Calculated properties

r2SCAN+rVV10 predicts that monoclinic CsRb3Cu2As2 [Pm, no. 6] has a conduction-band effective mass of 0.39 m0.
r2SCAN+rVV10 shifted to the HSE06 gap gives Ba3Sb2O [Pbam] a zero-frequency electronic refractive index of 2.84, a clamped-ion dielectric permittivity ε(∞) of 8.06, a n at 589 nm of 3.06, a static electronic birefringence of 0.318, a birefringence Δn at 589 nm of 0.408 and a direct absorption edge (α = 1 μm⁻¹) of 1.26 eV.
r2SCAN predicts that FeCo2AuN [P4/mmm] has an unscreened free-electron (Drude) plasma energy of 3.68 eV, a minimum principal-axis bare plasma energy ħω_p,min of 3.50 eV, a lowest volume plasmon energy Ep of 10.69 eV, a fraction of incident sunlight absorbed by an opaque specimen of 47 %, a luminous transmittance of a 10 nm thick film of 25 % and a width of the hyperbolic region of 0.00 eV.
r2SCAN+rVV10 predicts that monoclinic Cu2PuBr8 [C2/m, no. 12] has an intralayer hole effective mass of 4.1 m0, a valence band DOS mass of 3.8 m0, a VB effective density of states at 300 K of 1.9e+20 cm^-3, an energy separation to the next valence band of the same spin of 0.07 eV and an energy separation between the spin-up and spin-down valence-band maxima of 0.10 eV.